Simulation summary

- LaSn2Ge2 (#164), in the LaGa2Ge2 lattice: DFT-PBEsol average DOS within approximately ±0.2 eV of the Fermi level 0.576 states/eV per atom, Drude plasma energy ħω_p averaged over directions 5.361 eV, ω_p (basal plane) 5.179 eV, intraband plasma energy for polarisation parallel to the c axis 5.708 eV, direction-averaged resistivity scaling figure of merit (ρ_0λ) 12.48 10⁻¹⁶ Ω m², ρλ figure of merit for basal-plane transport 13.09 10⁻¹⁶ Ω m²
- SrNi2Al3 (#191): DFT-PBEsol average DOS within approximately ±0.2 eV of the Fermi level 0.818 states/eV per atom, VRH shear modulus G 47.38 GPa, Young's modulus (Voigt–Reuss–Hill average) 121.6 GPa, C11 144.5 GPa, C12 40.73 GPa, C13 84.39 GPa
- LaSi (#62), in the ZrSi lattice: HSEsol average DOS within approximately ±0.2 eV of the Fermi level 0.543 states/eV per atom
- Zr3Al (#59), in the Zr3Sn lattice: DFT (r2SCAN) (remark: doubtful: the average over energy may be far from the value at the Fermi level itself, and can even change the other way) average DOS within approximately ±0.2 eV of the Fermi level 0.860 states/eV per atom